First-principles data

Formula  Space group  Case  Functional  Result
B2 IrAl  Pm-3m  Sc substituting for Ir, 1 in 16  r²SCAN  length of lattice vector a 3.013 angstrom; average bond length at the dopant site (8 nearest neighbors) 2.710 angstrom; per-atom volume change ΔV/V_0 2.042 %
Mg5LaAg4  P4/mmm  neutral La monovacancy (V_La), pure-element reservoirs, 40-atom supercell  PBEsol  E_f 1.2 eV